Calculated properties

| Crystal | Symmetry | Case | Theory | Result |
|---|---|---|---|---|
| Rb2Te2 | P63/mmc | - | an independent-particle absorption spectrum (r2SCAN+rVV10, shifted to HSE06's gap) | theoretical absorption onset relative to the band gap 0.03 eV; optical anisotropy Δn (589 nm) 1.066; index of refraction n for 589 nm light 2.39 |
| GeLiN4TaZn | I-4 | gap: HSE06, wavelength: 589, thickness: 500 | an independent-particle absorption spectrum (r2SCAN, shifted to HSE06's gap) | theoretical absorption onset relative to the band gap 0.22 eV; index of refraction n for 589 nm light 2.41; optical anisotropy Δn (589 nm) 0.135 |
| CuSbSeTe | Pnma | - | an independent-particle absorption spectrum (r2SCAN, shifted to HSE06's gap) | theoretical absorption onset relative to the band gap 0.17 eV; optical anisotropy Δn (589 nm) 0.729; index of refraction n for 589 nm light 4.89 |
| delafossite AgO2Sc | R-3m | gap: G0W0, wavelength: 193, thickness: 500 | an independent-particle absorption spectrum (r2SCAN, shifted to G0W0's gap) | theoretical absorption onset relative to the band gap 0.61 eV; index of refraction n for 193 nm light 1.92; optical anisotropy Δn (193 nm) 0.013 |
| AlO4Sb | Cmmm | gap: G0W0, wavelength: 589, thickness: 500 | an independent-particle absorption spectrum (r2SCAN, shifted to G0W0's gap) | theoretical absorption onset relative to the band gap 0.72 eV; index of refraction n for 589 nm light 1.84; optical anisotropy Δn (589 nm) 0.072 |